Task: estimate the r²SCAN result for tetragonal yttrium palladium silicide (YPd₂Si₂) (I4/mmm, No. 139) (remark: not checked against measurements).
Answer: contribution of open sheets to the total Fermi surface area 75 % and contribution of closed hole sheets to the total Fermi surface area 24 %